Computed values

Compound; Space group; System; Theory; Result
HfLi2N2; P-3m1, trigonal; -; DFT-r2SCAN; formation energy -1.37 eV/atom
orthorhombic tellurium hexafluoride; -; -; r2SCAN+rVV10; calculated band gap 5.60 eV
Sc2CdS4 thiospinel; -; carriers: electrons; a model fitted to full electron-phonon transport (PBEsol, on bands fitted to HSE06's); best power factor with electrons, as a mean over directions, by a model fitted to full matrix elements 3.4 μW/(cm K²)
CsN; Immm, orthorhombic; -; DFT-r2SCAN; formation energy -0.11 eV/atom
Sc2GeTe4; C2/m, monoclinic; gap: G0W0, wavelength: 193, period: 100, width: 30, height: 150; r2SCAN with the gap of G0W0@r2SCAN, with independent particles; "film's refractive index n at 193 nm 1.17; film's extinction coefficient k at 193 nm 1.79"
BeHgSe2; I-42d, tetragonal; (100)-oriented surface; DFT-r2SCAN; surface energy 0.46 J/m2
Ag2Li3; P4/mmm, tetragonal; -; r2SCAN+rVV10; "shear modulus 10 GPa; Young's modulus 26 GPa"
Sn5Se4; P2_1/c, monoclinic; -; r2SCAN+rVV10 with the gap of HSE06, with independent particles; "film's extinction coefficient k at 193 nm 2.19; film's refractive index n at 193 nm 1.10"